{"formula": "AlAsO4", "sg": "Cmmm", "xc": "DFT (r2SCAN)", "net magnetization [μB per atom]": 0.0}
{"formula": "Na2Si6O13", "sg": "P21/c", "xc": "DFT (r2SCAN)", "net magnetization [μB per atom]": 0.0}
{"formula": "Rh5In4Al", "sg": "P2/m", "xc": "DFT (r2SCAN)", "net magnetization [μB per atom]": 0.0}
{"formula": "CoGaAl", "sg": "Pnma", "xc": "DFT (r2SCAN)", "net magnetization [μB per atom]": 0.0}